Within r2SCAN+rVV10, a top Hf atom (originally bonded to 6 F) carrying 2 NMe2 (the surface has 2 F fewer) on amorphous HfF4 (1.39 nm² cell) (remark: one site of one small amorphous model) is found to have a Bader charge of the Hf atom of 2.62 e, a total Bader charge of the ligands of -0.95 e, an outward displacement of the Hf atom of 0.14 Å, a length of the Hf atom's shortest bond to the surface of 2.11 Å and a number of the Hf atom's remaining bonds to the surface of 4. A top Hf atom (originally bonded to already come out onto the surface, 6.3 Å from its site, and has 6 F) carrying 3 Me2amd (the surface has 3 F fewer; Me2amd = N,N'-dimethylacetamidinate) on fluorinated (-111)-oriented slab of monoclinic HfO2 with 18.3 × 10¹⁴ fluorine atoms per cm² (restructured surface, 1.31 nm² supercell) was studied in r2SCAN+rVV10 (remark: the surface has many rebuilt forms, and lower ones may exist; the surface is metastable, as it has a lower form), where its Bader charge of the Hf atom equals 2.65 e, its total Bader charge of the ligands equals -1.61 e, its outward displacement of the Hf atom equals 0.07 Å, its length of the Hf atom's shortest bond to the surface equals 2.18 Å and its number of the Hf atom's remaining bonds to the surface equals 2. Within r2SCAN+rVV10, a top Hf atom (originally bonded to 6 O) carrying 3 hfac (the surface has 3 H on its O atoms) on bare monoclinic HfO2(-111) (1.31 nm² cell) (remark: a state may be metastable; crowded by its periodic images) is found to have a Bader charge of the Hf atom of 2.79 e, a total Bader charge of the ligands of -2.44 e, an outward displacement of the Hf atom of 1.46 Å, a length of the Hf atom's shortest bond to the surface of 1.98 Å and a number of the Hf atom's remaining bonds to the surface of 3.